## orthorhombic CuNiIrS4 (copper nickel iridium sulfide) (space group Imma, orthorhombic), rhodium dopant on an iridium site (Rh_Ir), 1-in-4 replacement
GGA-PBEsol results
substitution energy E_sub: -0.27 eV

## tetragonal Cu2GaAlTe4 (copper gallium aluminum telluride) (space group I-42m, tetragonal), zinc dopant on a copper site (Zn_Cu), 1-in-8 replacement
PET-OMat-S (machine-learned potential) results
substitution energy E_sub: -0.06 eV

## tetragonal MgPtAl5 intermetallic (space group P4/mmm, tetragonal), gallium dopant on an aluminum site (Ga_Al) (11-fold site), 1-in-20 replacement
PET-OMat-S (machine-learned potential) results
substitution energy E_sub: 0.16 eV

## pyrite-type platinum dinitride, manganese dopant on a platinum site (Mn_Pt), 1-in-16 replacement
r2SCAN meta-GGA results
substitution energy E_sub: -1.34 eV

## orthorhombic Tl2Pd3Se4 (thallium palladium selenide) (space group Fmmm, orthorhombic), indium dopant on a thallium site (In_Tl), 1-in-8 replacement
DFT-LDA results
remark: doubtful: it includes the strain energy of another functional's geometry
substitution energy E_sub: 0.25 eV

## tetragonal In3AgP2Te2 (space group P-4m2, tetragonal), sulfur dopant on a phosphorus site (S_P), 1-in-8 replacement
mBEEF results
substitution energy E_sub: 0.16 eV

## orthorhombic Sc3P2 (scandium phosphide) (space group Pnma, orthorhombic), antimony dopant on a phosphorus site (Sb_P) (7-fold site), 1-in-16 replacement
GGA-PBEsol results
substitution energy E_sub: 1.78 eV

## thortveitite-type scandium digermanate, gallium dopant on a germanium site (Ga_Ge), 1-in-6 replacement
GGA-PBEsol results
substitution energy E_sub: 2.06 eV

## cubic perovskite SrFeO3 (space group Pm-3m), Rh substituting for Sr, 1 in 7
r²SCAN+rVV10 results
remark: doubtful: it includes the strain energy of another functional's geometry
substitution energy E_sub: 7.63 eV

## monoclinic Tl3ClBr2 (space group C2/m, monoclinic), sulfur dopant on a chlorine site (S_Cl), 1-in-5 replacement
r2SCAN meta-GGA results
remark: doubtful
substitution energy E_sub: 2.53 eV

## HfNi2As2 (space group P-3m1), Co substituting for Ni, 1 in 12
r2SCAN meta-GGA results
substitution energy E_sub: 0.58 eV

## hexagonal ZrPdAs (zirconium palladium arsenide) (space group P63/mmc, hexagonal), titanium dopant on a zirconium site (Ti_Zr) (site 1 of 2), 1-in-16 replacement
r²SCAN+D3(BJ)-ATM results
substitution energy E_sub: 1.14 eV